Computed values

Crystal & Symmetry & Functional & Bulk modulus B [GPa] \\
\hline
Ag₃ClBr₂ & #164 & DFT (PBE) & 40 \\
Cd2SSe & R-3m & DFT (PBEsol) & 77 \\
Y₃AlO₆ (yttrium aluminum oxide) & #146 & MACE-MPA-0 (machine-learned potential) & 151 \\
FeCo₃PdNi₃ intermetallic & #115 & SevenNet-0 (machine-learned potential) & 204 \\